Computed values

Within SOGGA11, AsS3F (Pc) (at the lattice parameters of PS3F) is found to have a calculated band gap of 1.81 eV. Within SCAN+rVV10, the Ni-Ag compound NiAg6 (R-3m) is found to have a calculated band gap of 0.00 eV. the Mg-Co-Sn compound MgCo2Sn (P4/mmm) was studied in DFT (LDA), where its calculated band gap equals 0.00 eV. Within DFT-HSE06, Nb2Pt2Se5Te3 (Pm) is found to have a calculated band gap of 0.00 eV. Rh4P4Se3S (R3) was studied in SCAN, where its calculated band gap equals 1.52 eV. Within DFT-r2SCAN, uranium bismuth telluride (UBiTe) (P4/nmm) ((001) plane strained biaxially by +2%) is found to have a calculated band gap of 0.00 eV. Within DFT-PBEsol, In4GaP3As2 (Imm2) ((001) plane strained biaxially by -1%) (remark: doubtful: the gap is so narrow that the bands may be crossed or inverted) is found to have a calculated band gap of 0.13 eV. Within PBEsol+SOC, the Ru-Fe-Cd compound RuFe3Cd4 (P4/mmm) is found to have a calculated band gap of 0.00 eV. Within HSE06+D3(BJ), C3H9IPb (P2_1/m) is found to have a calculated band gap of 3.90 eV. When unstrained SiO2 (amorphous, fused silica) is measured, the band gap is 8.7 eV. silica (P2_12_12_1) ((001) plane strained biaxially by -1%) was studied in DFT-HSE06, where its calculated band gap equals 7.44 eV. Within mBJ, the Cs-Sr-Bi compound CsSrBi (P4/nmm) (P = 2 GPa) is found to have a calculated band gap of 1.94 eV. Within DFT-HSE06, CoCl3 (R-3) is found to have a calculated band gap of 3.16 eV.